{"formula": "CsAu2Sb", "sg": "I41/amd", "xc": "HSE", "calculated band gap [eV]": 1.49}
{"formula": "KBaTaS4", "sg": "I-4", "xc": "HSE", "calculated band gap [eV]": 3.13}
{"formula": "AgTiF6", "sg": "P-1", "xc": "HSE", "calculated band gap [eV]": 2.95}
{"formula": "KPtO(BO3)", "sg": "P21/m", "xc": "HSE", "calculated band gap [eV]": 1.90}